Computed values

We ran r2SCAN meta-GGA on RbLi6(BO3)2F [Pnma] and found that its quadrupole coupling size (B) is 2.62 MHz, its highest NQR line (B) is 1.32 MHz, its field gradient Vzz (F) is -1.28 ×10²¹ V/m² and its field gradient's asymmetry (F) is 0.51. We ran r2SCAN meta-GGA on tetragonal LaNiRhIn2 [P4/nmm] and found that its quadrupole coupling size (Ni) is 3.38 MHz, its highest NQR line (Ni) is 1.69 MHz, its field gradient Vzz (Rh) is 5.40 ×10²¹ V/m² and its field gradient's asymmetry (Rh) is 0.00. When hexagonal ZrPdZn4 [P6/mmm] is calculated with r2SCAN meta-GGA, the quadrupole coupling size (Pd) is 51.6 MHz, the highest NQR line (Pd) is 15.5 MHz, the field gradient Vzz (Zn) is 4.75 ×10²¹ V/m², the field gradient's asymmetry (Zn) is 0.00, the quadrupole coupling size (Zn) is 14.0 MHz and the highest NQR line (Zn) is 4.20 MHz. We ran r2SCAN+rVV10 on rhombohedral SrZn3Sb3 [R-3] and found that its quadrupole coupling size (Zn) is 3.11 MHz, its highest NQR line (Zn) is 0.858 MHz, its field gradient Vzz (Sb) is -10.8 ×10²¹ V/m², its field gradient's asymmetry (Sb) is 0.86, its quadrupole coupling size (Sb) is 142 MHz and its highest NQR line (Sb) is 38.3 MHz. When tetragonal Nb2VFe5B2 [P4/mbm] is calculated with r2SCAN meta-GGA, the quadrupole coupling size (V) is 1.43 MHz, the highest NQR line (V) is 0.306 MHz, the field gradient Vzz (B) is -0.21 ×10²¹ V/m², the field gradient's asymmetry (B) is 0.68, the quadrupole coupling size (B) is 0.211 MHz and the highest NQR line (B) is 0.113 MHz. When HfTaN3 [Pnma] is calculated with r2SCAN meta-GGA, the quadrupole coupling size (Ta) is 1677 MHz and the highest NQR line (Ta) is 321 MHz. We ran r2SCAN+rVV10 on monoclinic C26H26F2O2Ti [C2] and found that its quadrupole coupling size (O) is 10.8 MHz, its highest NQR line (O) is 2.99 MHz, its field gradient Vzz (F) is 7.47 ×10²¹ V/m² and its field gradient's asymmetry (F) is 0.89. When monoclinic CaPt2InSn [P21/m] is calculated with r2SCAN meta-GGA, the quadrupole coupling size (In) is 36.5 MHz, the highest NQR line (In) is 5.73 MHz, the field gradient Vzz (Sn) is -5.96 ×10²¹ V/m² and the field gradient's asymmetry (Sn) is 0.75. We ran r2SCAN meta-GGA on hexagonal La6NiGe2 [P-62m] and found that its quadrupole coupling size (Ge) is 6.77 MHz and its highest NQR line (Ge) is 1.13 MHz. When rhombohedral La8GeTe4S3 [R-3m] is calculated with r2SCAN+rVV10, the quadrupole coupling size (S) is 0.825 MHz and the highest NQR line (S) is 0.475 MHz. We ran r2SCAN+rVV10 on LaEuI4 [C2/c] and found that its quadrupole coupling size (Eu) is 86.6 MHz and its highest NQR line (Eu) is 24.8 MHz. We ran r2SCAN meta-GGA on Ca2BN2 [I4/mmm] and found that its quadrupole coupling size (B) is 3.64 MHz, its highest NQR line (B) is 1.82 MHz, its field gradient Vzz (N) is -0.43 ×10²¹ V/m², its field gradient's asymmetry (N) is 0.00, its quadrupole coupling size (N) is 0.211 MHz and its highest NQR line (N) is 0.159 MHz.